[GGA-PBE] RuCuAl4 (I422), point defect V_Cu×, 24-atom cell: electronic density of states near the Fermi level (within about 0.4 eV) = 0.505 states/eV per atom
[PBE+D3(BJ)] cubic CsI(110) surface, 16.5 Å film: E_vac − E_VBM = 4.95 eV; vs observed: CsI (Pm-3m): ionisation energy 6.4 eV (photoemission threshold)
[r²SCAN] HfZrNbN3(11-20) surface (P3m1), 6.3 Å film: specific surface energy = 2.64 J/m2
[SCAN] Ru2CoNiAl4 (R-3m), point defect Al_Co×, 32-atom cell, from the pure elements (remark: doubtful: it includes the strain energy of another functional's geometry): formation enthalpy = 1.33 eV